First-principles data

Task: estimate the HSE06 result for Mg3SeS2 [No. 164].
Answer: calculated least direct gap 3.93 eV and calculated band gap with spin-orbit coupling 2.82 eV

Task: estimate the HSE06+D3 result for ZnAlSbTe [R3m].
Answer: calculated least direct gap 2.16 eV, calculated band gap with spin-orbit coupling 1.91 eV, density 5.10 g/cm³ and energy above competing phases 11 meV/atom

Q: What does HSE06 give for Al2Mg2Te2S3 [No. 164]?
A: The calculated least direct gap is 3.70 eV and the calculated band gap with spin-orbit coupling is 2.80 eV.

Task: estimate the HSE06 result for CuGeAsS [Pca21].
Answer: calculated least direct gap 1.19 eV